DFT results

crystal & space group & method & result \\
\hline
Sc$_4$Fe$_7$Si$_6$ & Im$\bar{3}$m & r2SCAN & density 5.19 g cm⁻³; cohesion energy 4.97 eV per atom; electronic density of states at the Fermi level N(E$_F$) 0.603 per eV per atom \\
Ta$_4$N & P2$_1$/c & r2SCAN & density 15.75 g cm⁻³; energy relative to competing phases 2 meV atom⁻¹; cohesion energy 7.95 eV per atom; electronic density of states at the Fermi level N(E$_F$) 0.52 per eV per atom \\
CaCuO$_2$ & Cmcm & r2SCAN+U & ΔH$_f$ -2.05 eV per atom \\
IrSiO$_4$ & P2$_1$ & r2SCAN & density 6.69 g cm⁻³; energy relative to competing phases 78 meV atom⁻¹; cohesion energy 5.77 eV per atom; electronic density of states at the Fermi level N(E$_F$) 0.22 per eV per atom \\
Cr$_2$SnBi$_4$ & P2$_1$/m & r2SCAN+rVV10 & largest atomic magnetic moment 3.15 μB; saturation magnetisation μ_0M_s 0.00 T; magnitude of the spin polarisation P at the Fermi energy 0.00 % \\
HgWI$_6$ & P$\bar{1}$ & r2SCAN+rVV10 & ΔH$_f$ -0.19 eV per atom \\
BiFeInTe4 & P21/c & r2SCAN+rVV10 & mean atomic volume 34.5 Å^3/atom \\
Ti$_2$Ni$_4$P$_3$ & P2$_1$/m & r2SCAN+rVV10 & density 6.56 g cm⁻³; energy relative to competing phases 17 meV atom⁻¹; cohesion energy 5.39 eV per atom; electronic density of states at the Fermi level N(E$_F$) 0.56 per eV per atom \\
Sr$_3$PtN$_2$S$_2$ & Cm & r2SCAN & ΔH$_f$ -1.45 eV per atom \\
ZrFeAl$_4$ & P4/nmm & r2SCAN & mean atomic volume 15.8 Å^3/atom \\
AgCuPO4 & P-1 & r2SCAN+rVV10 & largest atomic magnetic moment 0.68 μB; saturation magnetisation μ_0M_s 0.00 T; energy of the lowest non-ferromagnetic order relative to the ferromagnetic state -9 meV per magnetic atom \\
V$_3$O$_4$ & Fmmm & r2SCAN+U & total magnetic moment per atom 0.00 Bohr magnetons per atom \\
Nb$_4$VTe$_4$ & Cm & r2SCAN & G 30 GPa; Young's modulus 75 GPa \\
Ta$_4$WFe & P$\bar{3}$m1 & r2SCAN & calculated energy gap 0.00 eV \\
PtIn2Te5 & R-3m & r2SCAN+rVV10 & ΔH$_f$ -0.38 eV per atom \\
ZnHf2O5 & P63/mmc & r2SCAN & density 7.80 g cm⁻³; energy relative to competing phases 276 meV atom⁻¹; cohesion energy 6.53 eV per atom \\